Simulation summary

| Compound | Case | Theory | Remark | Harmonic wavenumber (intensity-weighted mean) [cm-1] |
|---|---|---|---|---|
| (101)-oriented alpha-cristobalite SiO₂ with 4.9 Q3 Si-OH surface sites per nm² | band of the rock of CH3 bonded to Al (mixed with the motion of the slab's own bonds; 3 modes per cell) at the reacting site after the step O-SiMe3* + AlMe3 → O-AlMe2* + SiMe4 (earlier: SiMe3(NMe2) binds at O-H and loses NMe2 as HNMe2), slab model with a cell area of 1.6 nm² | rev-vdW-DF2 | such values missed their lab check in r2SCAN+rVV10; the product may have lower forms; less sure, as it couples to atoms that were held | 604 |